DFT results

At the optB88-vdW on rev-vdW-DF2 geometries level, an ordered monolayer of the carboxylic acid C11H5F17O2 (R-COOH → RCOO* + ½ H2, R = 1H,1H,2H,2H-perfluorodecyl) on clean Mo(110) (3.58 molecules per nm², 1 per cell) (remark: this kind of calculation missed its lab check; such changes were mostly too negative; noisy by about 0.05 eV; a carboxylate has bent over, and binds through its carbon too) shows a change in work function on coating of 0.81 eV.
According to r²SCAN+rVV10, a free-standing (001) film of 2 cation layers cut from brookite (Pbca) TiO2 (indexed on a 9.2 × 5.4 × 5.1 Å cell, bare) (remark: this method missed its lab check; the film left that phase as it relaxed, and what it became depends on the search) has a change from the bulk in the spacing between cation layers 1 and 2 (counted from the surface, mean of both faces) of 22.8 %.